Mg6As (C2/m, No. 12) by r2SCAN meta-GGA → E_f -0.23 eV/atom